Calculated properties

We ran DFT (r2SCAN) on Hf2Fe2Al (Cmmm) and found that its average imaginary part of the interband relative permittivity (800–2500 nm) is 33. When ScNb2B4 (Immm) is calculated with DFT (r2SCAN), the average imaginary part of the interband relative permittivity (800–2500 nm) is 21. We ran DFT (r2SCAN) on Zr5GaBi3 (P6_3/mcm) and found that its average imaginary part of the interband relative permittivity (800–2500 nm) is 43. We ran DFT (r2SCAN) on YThPt6 (P4/mmm) and found that its average imaginary part of the interband relative permittivity (800–2500 nm) is 5.4. We ran DFT (r2SCAN) on Pd4AuTe (Cmmm) and found that its average imaginary part of the interband relative permittivity (800–2500 nm) is 40. We ran r2SCAN+rVV10 on Cu2ScTe3 (P2_1/m) and found that its average imaginary part of the interband relative permittivity (800–2500 nm) is 7.5. When Mg4Pd5Pt4 (I4/m) is calculated with DFT (r2SCAN), the average imaginary part of the interband relative permittivity (800–2500 nm) is 50. When YIrSn3 (I4mm) is calculated with DFT (r2SCAN), the average imaginary part of the interband relative permittivity (800–2500 nm) is 33. When AgPtSe4 (Imma) is calculated with r2SCAN+rVV10, the average imaginary part of the interband relative permittivity (800–2500 nm) is 5.2. When BaPt2Si2 (C2/m) is calculated with DFT (r2SCAN), the average imaginary part of the interband relative permittivity (800–2500 nm) is 11. When ordered Pt2Ga0.5Al0.5 (Cmcm) is calculated with DFT (r2SCAN), the average imaginary part of the interband relative permittivity (800–2500 nm) is 42. We ran DFT (r2SCAN) on Ca3AgZn2 (P4/mmm) and found that its average imaginary part of the interband relative permittivity (800–2500 nm) is 14. When V2FeB2 (Immm) is calculated with DFT (r2SCAN), the average imaginary part of the interband relative permittivity (800–2500 nm) is 43. We ran DFT (r2SCAN) on Hf5In2Al (I4/mmm) and found that its average imaginary part of the interband relative permittivity (800–2500 nm) is 37. When SrTiIr2Al (I-4m2) is calculated with DFT (r2SCAN), the average imaginary part of the interband relative permittivity (800–2500 nm) is 29. When Rh2PtB2 (Cc) is calculated with DFT (r2SCAN), the average imaginary part of the interband relative permittivity (800–2500 nm) is 34. When Sr5Pd2Ga (I4/mcm) is calculated with DFT (r2SCAN), the average imaginary part of the interband relative permittivity (800–2500 nm) is 29. We ran DFT (r2SCAN) on CrAlGe (Fdd2) and found that its average imaginary part of the interband relative permittivity (800–2500 nm) is 26. When WAl2 (Cmcm) is calculated with DFT (r2SCAN), the average imaginary part of the interband relative permittivity (800–2500 nm) is 16. When Sn3AsP2 (I4/mmm) is calculated with DFT (r2SCAN), the average imaginary part of the interband relative permittivity (800–2500 nm) is 2.3. We ran DFT (r2SCAN) on VCrPt2 (P4/mmm) and found that its average imaginary part of the interband relative permittivity (800–2500 nm) is 33. We ran DFT (r2SCAN) on CoPd4Pt5 (P4/mmm) and found that its average imaginary part of the interband relative permittivity (800–2500 nm) is 58. We ran DFT (r2SCAN) on SrCa2Pd7B2 (R-3m) and found that its average imaginary part of the interband relative permittivity (800–2500 nm) is 40. When Y2Ni4ZnP3 (P-4m2) is calculated with DFT (r2SCAN), the average imaginary part of the interband relative permittivity (800–2500 nm) is 27. When Pd12In3Bi (P4/mmm) is calculated with DFT (r2SCAN), the average imaginary part of the interband relative permittivity (800–2500 nm) is 39. We ran DFT (r2SCAN) on Ti4AuSnN2 (P-6m2) and found that its average imaginary part of the interband relative permittivity (800–2500 nm) is 47. We ran r2SCAN+rVV10 on Ca2LaZn2Ge2 (R-3m) and found that its average imaginary part of the interband relative permittivity (800–2500 nm) is 21. When YZrNi2 (P2_1/m) is calculated with DFT (r2SCAN), the average imaginary part of the interband relative permittivity (800–2500 nm) is 40. When Zr2Pd2Zn (P4/mbm) is calculated with DFT (r2SCAN), the average imaginary part of the interband relative permittivity (800–2500 nm) is 43. We ran DFT (r2SCAN) on MoPt6Zn (P4/mmm) and found that its average imaginary part of the interband relative permittivity (800–2500 nm) is 60. When Zr3AuAl3 (Cmcm) is calculated with DFT (r2SCAN), the average imaginary part of the interband relative permittivity (800–2500 nm) is 33. We ran DFT (r2SCAN) on Zr4NbRu5 (P4/mmm) and found that its average imaginary part of the interband relative permittivity (800–2500 nm) is 36.